GGA-PBEsol run on ordered Ba0.5Sr0.5Au5 [#191], uniaxial strain ε = +0.8% along [0001] (remark: doubtful: the k-mesh, or the interpolation on it, may be too coarse) finished: ΔE vs. the undeformed cell = 0.443 meV per atom, uniaxial stress (+ tensile, − compressive) = 1.099 GPa
SevenNet-0 (machine-learned potential) run on FeNi2O4 [#227], -2.25% (001) biaxial strain finished: ΔE vs. the undeformed cell = 4.249 meV per atom, average in-plane normal stress (+ tensile, − compressive) = -3.007 GPa
GGA-PBEsol run on zinc sulfide [#186], -2% (0001) biaxial strain finished: ΔE vs. the undeformed cell = 8.279 meV per atom, average in-plane normal stress (+ tensile, − compressive) = -3.313 GPa
PET-OMAD-S (machine-learned potential) run on ordered Ba0.5Sr0.5HfO3 [#123], -0.5% (001) biaxial strain finished: ΔE vs. the undeformed cell = 0.852 meV per atom, average in-plane normal stress (+ tensile, − compressive) = -1.965 GPa
GGA-PBEsol run on CaCu5-type LaCo5 [#191], under biaxial strain of +1.6% in the (11-20) plane, other dimensions fixed (remark: doubtful) finished: ΔE vs. the undeformed cell = 6.568 meV per atom
Tersoff (force field) run on SiGe11 [#156], ε = +1.5% along [11-20], all other strain components zero finished: ΔE vs. the undeformed cell = 2.446 meV per atom, uniaxial stress (+ tensile, − compressive) = 2.314 GPa
SevenNet-l3i5 (machine-learned potential) run on GeAsSe, two-dimensional crystal, uniaxial ΔL/L0 = +1% along the in-plane direction orthogonal to a shortest lattice vector finished: ΔE vs. the undeformed cell = 0.256 meV per atom, uniaxial stress as force per unit width (positive for tension) = 0.188 N/m
WC run on rocksalt cadmium sulfide [#225], +4.5% (001) biaxial strain finished: ΔE vs. the undeformed cell = 31.42 meV per atom, average in-plane normal stress (+ tensile, − compressive) = 5.203 GPa